Simulation summary

Task: estimate the HSE06-D3(BJ)//r2SCAN+rVV10 result for the reaction aniline → NHPh* + H* (by N-H scission, opening one of the surface's Si-O bonds) on a-SiO2 (4.1 Si-CH3/nm²) (1.45 nm² periodic slab model) (remark: r2SCAN+rVV10 missed its lab check on barriers; may include the release of crowding strain; one patch of a glass that a learned potential made; the saddle covers only part of the step; the slab may have a lower form).
Answer: energy barrier with respect to the adsorbed state 1.24 eV and ETS − E(separated reactants) 0.31 eV

Q: What does r2SCAN+rVV10 give for the reaction SiHCl3(g) → SiCl3* + H* (dissociative adsorption) at neighbouring atoms of two dimers in one row (bare Si and bare Si) on clean Si(001)-2×1 (2.36 nm² cell) (remark: this method missed its lab check on barriers; the path was followed in a higher electronic state)?
A: The activation energy with respect to the adsorbed reactant is 0.28 eV, the saddle-point energy relative to the separated reactants is -0.13 eV, the reverse barrier height Eb,rev is 2.26 eV and the overall energy barrier (largest rise from any state to a later one) is 0.28 eV.